fluorine-terminated bixbyite-type In<sub>2</sub>O<sub>3</sub>(111) with a F surface density of 3.4 nm⁻², top In atom (originally bonded to 3 O and 3 F) carrying 1 OCH3 (the surface has 1 F fewer), 1.78 nm² cell / r²SCAN+rVV10 / Bader charge on In 2.00 e / total Bader charge on the ligands -0.64 e / outward displacement of the In atom 0.01 Å / shortest In-surface bond distance, d<sub>min</sub> 2.11 Å / number of remaining In–surface bonds 5